First-principles data

The etch step (*Si)GeF3 → *SiF + GeF2(g) (GeF2 leaving; once the site has reacted with 2 F2; Ge in place of the reacting Si atom) on Si(100)-(2×1), with one F on each dimer atom (1.18 nm² cell) was studied in RPBE//r2SCAN+rVV10 (remark: r2SCAN+rVV10 missed its lab check on barriers), where its activation barrier equals 0.83 eV. The etch step (*O)2Si(OH)2 + HF(g) → (*O)2SiF(OH) + H2O(g) (HF replacing OH) on amorphous SiO<sub>2</sub> surface with an OH density of 4.1 nm⁻² (four-coordinate silicon site, initial bond distances to oxygen 1.60, 1.63, 1.64 and 1.64 Å, 1.45 nm² cell) was studied in ωB97M-V//r2SCAN+rVV10 (remark: r2SCAN+rVV10 missed its lab check on barriers; one patch of a glass that a learned potential made; one site of one small amorphous model; the surface is metastable, as it has a lower form), where its activation barrier relative to the adsorbed state equals 1.05 eV. The etch step (*N)SiF3 + HF(g) + NH3(g) → *NH + NH3(g) + SiF4(g) (HF breaking the last Si-N back bond, with NH3 as the proton's relay; once the site has reacted with 2 HF; the site also has a dative bond to *NH2) on (10-10) surface of β-Si<sub>3</sub>N<sub>4</sub> terminated by NH<sub>2</sub> (4.5 nm⁻²) and NH (4.5 nm⁻²) (1.32 nm² slab model) was studied in r2SCAN+rVV10 (remark: this method missed its lab check on barriers), where its activation barrier relative to the adsorbed reactants equals 0.97 eV, its E(TS) − E(separated reactants) equals -0.58 eV, its back-reaction barrier from an intermediate equals 1.48 eV and its overall energy barrier (largest increase from any state to a subsequent one, including desorption) equals 1.66 eV. The reaction Ge-H* + SiH3(NiPr2) → Ge-NiPr2* + SiH4 (ligand's swap with surface hydrogen) on Ge(100)-(2×1), with one H on each dimer atom (1.28 nm² cell) was studied in ωB97M-V//r2SCAN+rVV10 (remark: not checked against measurements), where its activation barrier relative to the adsorbed state equals 1.82 eV, its apparent activation energy (TS relative to the separated reactants) equals 1.23 eV, its ΔE‡_rev (adsorbed products) equals 1.09 eV and its overall energy barrier including desorption (largest rise from any state to a later one) equals 1.82 eV. The etch step Cl(g) → Cl (on the site's own Ge), with none of the surface's bonds parted, though Ge-Ge is stretched to 3.0 Å (the first reaction of Cl• near the Ge-Si dimer bond of (*Ge)2(*SiCl)GeCl) on Si0.5Ge0.5(100)-(2×1), with one Cl on each dimer atom (at a site where one Ge atom starts bonded to Cl at 2.16, Ge at 2.44, Ge at 2.45, Si at 2.47 Å, 1.22 nm² cell) was studied in rev-vdW-DF2//r2SCAN+rVV10 (remark: r2SCAN+rVV10 missed its lab check on barriers; another bond may react more easily; its electronic state is in doubt; one random arrangement of the alloy; semilocal DFT tends to lower or remove radicals' barriers; the etchant has already bound at the start; the saddle may be that of another motion), where its ΔE‡ relative to the initial state equals 0.22 eV. Within RPBE//r2SCAN+rVV10, the reaction Ga(CH3)3(g) → Ga(CH3)2* + CH3* (dissociative adsorption) at the two atoms of one dimer (bare As and bare As) on clean InAs(001)-β2(2×4) (the dimer is a top one, 2.96 nm² cell) (remark: r2SCAN+rVV10 missed its lab check on barriers) is found to have an activation barrier relative to the adsorbed state of 1.23 eV, an apparent activation energy (TS relative to the separated reactants) of 1.40 eV, a ΔE‡_rev of 1.73 eV and an E<sub>a</sub>,overall (largest energy increase from any state to a later one) of 1.40 eV. The ligand transfer F* + BBr3 → Br* + BFBr2, which hands Br to a top Al atom (originally bonded to 2 O and 2 F) on fluorinated α-Al2O3(0001), with 10.2 F per nm² (1.37 nm² cell) was studied in r2SCAN+rVV10 (remark: this method missed its lab check on barriers; no saddle was found; the starting site has a lower form), where its ΔE‡ relative to the initial state equals 0.00 eV and its overall barrier including desorption (largest rise from any state to a later one) equals 0.49 eV. Within r2SCAN+rVV10, the reaction C2H4(g) → C2H4* (addition to dangling bonds; one C atom bonds to the bare site) at a bare C atom on otherwise H-terminated diamond (110) surface (H adsorbed on a neighbouring C atom, 1.07 nm² slab cell) (remark: this method missed its lab check on barriers) is found to have an activation barrier relative to the adsorbed state of 0.55 eV, an apparent activation energy (TS relative to the separated reactants) of 0.33 eV, a ΔE‡_rev of 0.39 eV and an E<sub>a</sub>,overall (largest energy increase from any state to a later one) of 0.55 eV. Within rev-vdW-DF2//r2SCAN+rVV10, the reaction AlCl3(g) → AlCl2* + Cl* (dissociative adsorption; AlCl2 goes to the N atom and Cl to the Al atom) at two top atoms that face each other across a trough (bare Al and bare N) on clean AlN(10-10) surface (lateral cell size 1.23 nm²) (remark: r2SCAN+rVV10 missed its lab check on barriers) is found to have an energy barrier relative to the adsorbed reactants of 0.19 eV, a ΔE‡ relative to separated reactants of -3.90 eV and a barrier ΔE‡ to the back reaction of 0.02 eV. The reaction C2H4(g) → C2H4* (addition to dangling bonds; one C atom bonds to the bare site) at a bare Si atom on otherwise H-covered 3C-SiC(001)-2×1 (H adsorbed on a neighbouring Si atom, 1.52 nm² slab cell) was studied in r2SCAN+rVV10 (remark: this method missed its lab check on barriers), where its activation barrier relative to the adsorbed state equals 0.03 eV, its apparent activation energy (TS relative to the separated reactants) equals -0.17 eV, its ΔE‡_rev equals 0.71 eV and its E<sub>a</sub>,overall (largest energy increase from any state to a later one) equals 0.03 eV. The reaction Si-O + NH3 → Si-NH2 + H-O of one molecule with one Si-O bond in non-crystalline Hf<sub>2</sub>Si<sub>2</sub>O<sub>5</sub>N<sub>2</sub> (at one representative 1.6 Å bond, attacked Si coordinated to 2 O and 2 N, leaving O coordinated to 1 Si and 2 Hf at 94° and 154° to that bond) was studied in r2SCAN+rVV10 (remark: barely checked against measurements; a learned potential made the glass; other bonds change too; probably about 0.2 eV too low, to judge by coupled cluster on molecules; the search is unsure in glasses with a metal; the highest of 3 saddles; includes the molecule's move from another atom, where it may react more easily; a higher saddle may lie on the way), where its reaction barrier measured from the molecule's most stable state beside the bond equals 2.24 eV.